DFT results

When the gas-phase reaction InMe2(iBu) → InHMe2 + Me2C=CH2 is calculated with PBE0-D3(BJ), the absolute wavenumber of the transition state's imaginary normal mode is 812 1/cm, the breaking C-H bond length in the transition state is 1.686 angstrom, the breaking In-C bond length in the transition state is 2.360 angstrom and the In-H distance of the forming bond at the TS is 1.871 angstrom.
We ran PBE0-D3(BJ) on the gas-phase reaction IrCp(C2H4)2 + NH3 → Ir(NH2)(C2H4)2 + CpH and found that its absolute wavenumber of the transition state's imaginary normal mode is 782 1/cm, its breaking N-H bond length in the transition state is 1.491 angstrom, its breaking Ir-C bond length in the transition state is 3.135 angstrom, its C-H distance of the forming bond at the TS is 1.243 angstrom and its Ir-N distance of the forming bond at the TS is 2.039 angstrom.
We ran PBE0-D3(BJ) on the gas-phase reaction Ti(OMe)4 + SiH4 → TiH(OMe)3 + SiH3(OMe) and found that its absolute wavenumber of the transition state's imaginary normal mode is 219 1/cm, its breaking Si-H bond length in the transition state is 1.620 angstrom, its breaking Ti-O bond length in the transition state is 1.984 angstrom, its Ti-H distance of the forming bond at the TS is 1.943 angstrom and its O-Si distance of the forming bond at the TS is 1.839 angstrom.
We ran PBE0-D3(BJ) on the gas-phase reaction BH2(tBu) → BH3 + Me2C=CH2 and found that its absolute wavenumber of the transition state's imaginary normal mode is 473 1/cm, its breaking C-H bond length in the transition state is 1.742 angstrom, its breaking B-C bond length in the transition state is 1.755 angstrom and its B-H distance of the forming bond at the TS is 1.235 angstrom.
We ran PBE0-D3(BJ) on the gas-phase reaction Sn(NMe2)4 + HF → SnF(NMe2)3 + HNMe2 and found that its absolute wavenumber of the transition state's imaginary normal mode is 232 1/cm, its breaking F-H bond length in the transition state is 1.148 angstrom, its breaking Sn-N bond length in the transition state is 2.133 angstrom, its N-H distance of the forming bond at the TS is 1.255 angstrom and its Sn-F distance of the forming bond at the TS is 2.723 angstrom.
When the gas-phase reaction ZnMe(tBu) → ZnHMe + Me2C=CH2 is calculated with PBE0-D3(BJ), the absolute wavenumber of the transition state's imaginary normal mode is 875 1/cm, the breaking C-H bond length in the transition state is 1.625 angstrom, the breaking Zn-C bond length in the transition state is 2.094 angstrom and the Zn-H distance of the forming bond at the TS is 1.674 angstrom.
We ran PBE0-D3(BJ) on the gas-phase reaction Al(CH3)ClI → AlCl + CH3I and found that its modulus of the imaginary harmonic frequency of the transition structure is 892 1/cm, its Al-C bond length in the transition state (breaking bond) is 2.618 angstrom, its Al-I bond length in the transition state (breaking bond) is 2.734 angstrom and its length of the forming C-I bond in the transition state is 2.583 angstrom.
We ran PBE0-D3(BJ) on the gas-phase reaction SiMeCl3 + HF → SiMeFCl2 + HCl and found that its absolute wavenumber of the transition state's imaginary normal mode is 302 1/cm, its breaking F-H bond length in the transition state is 1.048 angstrom, its breaking Si-Cl bond length in the transition state is 2.408 angstrom, its Cl-H distance of the forming bond at the TS is 1.656 angstrom and its Si-F distance of the forming bond at the TS is 1.916 angstrom.
When the gas-phase reaction Fe(dmap)3 + H2O → Fe(OH)(dmap)2 + Hdmap (dmap: 1-dimethylamino-2-propoxo) is calculated with PBE0-D3(BJ), the absolute wavenumber of the transition state's imaginary normal mode is 760 1/cm, the breaking O-H bond length in the transition state is 1.181 angstrom, the breaking Fe-O bond length in the transition state is 2.214 angstrom, the O-H distance of the forming bond at the TS is 1.211 angstrom and the Fe-O distance of the forming bond at the TS is 2.087 angstrom.
When the gas-phase reaction Sb(iBu)3 → SbH(iBu)2 + Me2C=CH2 is calculated with PBE0-D3(BJ), the absolute wavenumber of the transition state's imaginary normal mode is 1047 1/cm, the breaking C-H bond length in the transition state is 1.394 angstrom, the breaking Sb-C bond length in the transition state is 2.842 angstrom and the Sb-H distance of the forming bond at the TS is 1.945 angstrom.
When the gas-phase reaction Sc(NMe2)3 → ScH(NMe2)2 + MeN=CH2 is calculated with PBE0-D3(BJ), the absolute wavenumber of the transition state's imaginary normal mode is 234 1/cm, the breaking C-H bond length in the transition state is 2.143 angstrom, the breaking Sc-N bond length in the transition state is 2.239 angstrom and the Sc-H distance of the forming bond at the TS is 1.931 angstrom.
We ran PBE0-D3(BJ) on the gas-phase reaction Ru(Me-amd)3 + H2O → Ru(OH)(Me-amd)2 + HMe-amd (Me-amd: N,N'-dimethylacetamidinato) and found that its absolute wavenumber of the transition state's imaginary normal mode is 161 1/cm, its breaking O-H bond length in the transition state is 0.993 angstrom, its breaking Ru-N bond length in the transition state is 2.654 angstrom, its N-H distance of the forming bond at the TS is 1.731 angstrom and its Ru-O distance of the forming bond at the TS is 2.630 angstrom.
We ran PBE0-D3(BJ) on the gas-phase reaction SiH3(NHiPr) → SiH2 + iPrNH2 and found that its absolute wavenumber of the transition state's imaginary normal mode is 1557 1/cm, its breaking Si-H bond length in the transition state is 1.621 angstrom, its breaking Si-N bond length in the transition state is 1.863 angstrom and its N-H distance of the forming bond at the TS is 1.377 angstrom.
We ran PBE0-D3(BJ) on the gas-phase reaction AlH2(N(CH3)2) → AlH3 + CH3NCH2 and found that its modulus of the imaginary harmonic frequency of the transition structure is 490 1/cm, its C-H bond length in the transition state (breaking bond) is 1.873 angstrom, its Al-N bond length in the transition state (breaking bond) is 2.001 angstrom and its length of the forming Al-H bond in the transition state is 1.692 angstrom.
We ran PBE0-D3(BJ) on the gas-phase reaction Zn(tBu)2 → ZnH(tBu) + Me2C=CH2 and found that its absolute wavenumber of the transition state's imaginary normal mode is 900 1/cm, its breaking C-H bond length in the transition state is 1.612 angstrom, its breaking Zn-C bond length in the transition state is 2.089 angstrom and its Zn-H distance of the forming bond at the TS is 1.674 angstrom.
When the gas-phase reaction BiH2(NiPr2) → BiH + HNiPr2 is calculated with PBE0-D3(BJ), the absolute wavenumber of the transition state's imaginary normal mode is 1379 1/cm, the breaking Bi-H bond length in the transition state is 1.858 angstrom, the breaking Bi-N bond length in the transition state is 2.299 angstrom and the N-H distance of the forming bond at the TS is 1.569 angstrom.
We ran PBE0-D3(BJ) on the gas-phase reaction Zr(NHEt)(NMe2)3 → ZrH(NMe2)3 + HN=CHMe and found that its absolute wavenumber of the transition state's imaginary normal mode is 127 1/cm, its breaking C-H bond length in the transition state is 2.088 angstrom, its breaking Zr-N bond length in the transition state is 2.413 angstrom and its Zr-H distance of the forming bond at the TS is 1.956 angstrom.
We ran PBE0-D3(BJ) on the gas-phase reaction TiI4 + SiH4 → TiHI3 + SiH3I and found that its absolute wavenumber of the transition state's imaginary normal mode is 239 1/cm, its breaking Si-H bond length in the transition state is 1.637 angstrom, its breaking Ti-I bond length in the transition state is 2.832 angstrom, its Ti-H distance of the forming bond at the TS is 1.808 angstrom and its I-Si distance of the forming bond at the TS is 2.720 angstrom.
We ran PBE0-D3(BJ) on the gas-phase reaction In(OEt)3 + H2O → In(OH)(OEt)2 + EtOH and found that its absolute wavenumber of the transition state's imaginary normal mode is 860 1/cm, its breaking O-H bond length in the transition state is 1.196 angstrom, its breaking In-O bond length in the transition state is 2.144 angstrom, its O-H distance of the forming bond at the TS is 1.234 angstrom and its In-O distance of the forming bond at the TS is 2.173 angstrom.
When the gas-phase reaction Zn(OiPr)2 + HF → ZnF(OiPr) + iPrOH is calculated with PBE0-D3(BJ), the absolute wavenumber of the transition state's imaginary normal mode is 351 1/cm, the breaking F-H bond length in the transition state is 1.112 angstrom, the breaking Zn-O bond length in the transition state is 1.869 angstrom, the O-H distance of the forming bond at the TS is 1.247 angstrom and the Zn-F distance of the forming bond at the TS is 2.153 angstrom.
We ran PBE0-D3(BJ) on the gas-phase reaction AlH3 + HF → AlH2F + H2 and found that its absolute wavenumber of the transition state's imaginary normal mode is 446 1/cm, its breaking F-H bond length in the transition state is 1.032 angstrom, its breaking Al-H bond length in the transition state is 1.687 angstrom, its H···H separation in the TS geometry for the nascent bond is 1.274 angstrom and its Al-F distance of the forming bond at the TS is 1.980 angstrom.
We ran PBE0-D3(BJ) on the gas-phase reaction Rh(acnac)3 + H2 → RhH(acnac)2 + Hacnac (acnac: 4-methylamino-3-penten-2-onato) and found that its absolute wavenumber of the transition state's imaginary normal mode is 342 1/cm, its internuclear distance of the partially broken H-H bond in the activated complex is 0.762 angstrom, its breaking Rh-N bond length in the transition state is 3.038 angstrom, its N-H distance of the forming bond at the TS is 2.019 angstrom and its Rh-H distance of the forming bond at the TS is 2.333 angstrom.
When the gas-phase reaction MoH2Cp2 → MoCp2 + H2 is calculated with ωB97M-V (remark: spin-contaminated; a bond opens before this saddle, over an unknown barrier), the modulus of the imaginary harmonic frequency of the transition structure is 454 1/cm, the shortest Mo-H distance in the transition state (breaking bond) is 2.581 Å, the longest Mo-H distance in the transition state (breaking bond) is 2.636 Å and the H–H separation in the transition state for the incipient bond is 0.753 angstrom.
We ran PBE0-D3(BJ) on the gas-phase reaction GaH2(iPr) → GaH3 + propene and found that its absolute wavenumber of the transition state's imaginary normal mode is 850 1/cm, its breaking C-H bond length in the transition state is 1.669 angstrom, its breaking Ga-C bond length in the transition state is 2.152 angstrom and its Ga-H distance of the forming bond at the TS is 1.665 angstrom.
When the gas-phase reaction InMe2(NHEt) → InMe2(NH2) + C2H4 is calculated with PBE0-D3(BJ), the absolute wavenumber of the transition state's imaginary normal mode is 1081 1/cm, the breaking C-H bond length in the transition state is 1.703 angstrom, the breaking N-C bond length in the transition state is 1.537 angstrom and the N-H distance of the forming bond at the TS is 1.155 angstrom.
When the gas-phase reaction La(iPrCp)3 + HF → La(iPrCp)2F + iPrCpH is calculated with PBE0-D3(BJ), the absolute wavenumber of the transition state's imaginary normal mode is 971 1/cm, the breaking F-H bond length in the transition state is 1.193 angstrom, the breaking La-C bond length in the transition state is 3.091 angstrom, the C-H distance of the forming bond at the TS is 1.378 angstrom and the La-F distance of the forming bond at the TS is 2.413 angstrom.
When the gas-phase reaction TeHEt → TeH2 + C2H4 is calculated with PBE0-D3(BJ), the absolute wavenumber of the transition state's imaginary normal mode is 126 1/cm, the breaking C-H bond length in the transition state is 1.124 angstrom, the breaking Te-C bond length in the transition state is 3.832 angstrom and the Te-H distance of the forming bond at the TS is 2.505 angstrom.
When the gas-phase reaction Mo(NtBu)2(NMe2)2 + NH3 → Mo(NtBu)2(NH2)(NMe2) + HNMe2 is calculated with PBE0-D3(BJ), the absolute wavenumber of the transition state's imaginary normal mode is 1210 1/cm, the breaking N-H bond length in the transition state is 1.269 angstrom, the breaking Mo-N bond length in the transition state is 2.235 angstrom, the N-H distance of the forming bond at the TS is 1.288 angstrom and the Mo-N distance of the forming bond at the TS is 2.251 angstrom.
When the gas-phase reaction SiMeCl3 + HF → SiFCl3 + CH4 is calculated with PBE0-D3(BJ), the absolute wavenumber of the transition state's imaginary normal mode is 927 1/cm, the breaking F-H bond length in the transition state is 1.221 angstrom, the breaking Si-C bond length in the transition state is 2.078 angstrom, the C-H distance of the forming bond at the TS is 1.303 angstrom and the Si-F distance of the forming bond at the TS is 1.864 angstrom.
When the gas-phase reaction Ir(MeCp)(chd) + H2O → Ir(OH)(chd) + MeCpH (chd: 1,3-cyclohexadiene) is calculated with PBE0-D3(BJ), the absolute wavenumber of the transition state's imaginary normal mode is 1002 1/cm, the breaking O-H bond length in the transition state is 1.328 angstrom, the breaking Ir-C bond length in the transition state is 3.009 angstrom, the C-H distance of the forming bond at the TS is 1.285 angstrom and the Ir-O distance of the forming bond at the TS is 2.077 angstrom.
We ran PBE0-D3(BJ) on the gas-phase reaction Sn(OEt)4 + NH3 → Sn(NH2)(OEt)3 + EtOH and found that its absolute wavenumber of the transition state's imaginary normal mode is 1102 1/cm, its breaking N-H bond length in the transition state is 1.273 angstrom, its breaking Sn-O bond length in the transition state is 2.197 angstrom, its O-H distance of the forming bond at the TS is 1.224 angstrom and its Sn-N distance of the forming bond at the TS is 2.145 angstrom.
We ran PBE0-D3(BJ) on the gas-phase reaction Ti(C5Me5)Et3 → Ti(C5Me5)HEt2 + C2H4 and found that its absolute wavenumber of the transition state's imaginary normal mode is 94 1/cm, its breaking C-H bond length in the transition state is 2.456 angstrom, its breaking Ti-C bond length in the transition state is 3.303 angstrom and its Ti-H distance of the forming bond at the TS is 1.724 angstrom.